## Mg5Ni [#12]
r2SCAN meta-GGA results
ε″ (interband, 0.5 eV): 66
ε″ (interband, 0.75 eV): 45
ε″ (interband, 1 eV): 46
ε″ (interband, 1.25 eV): 45
ε″ (interband, 1.5 eV): 36
ε″ (interband, 2 eV): 28

## TlCu6S4 [#139]
r2SCAN meta-GGA results
ε″ (interband, 3 eV): 4.5
ε″ (interband, 5 eV): 7.1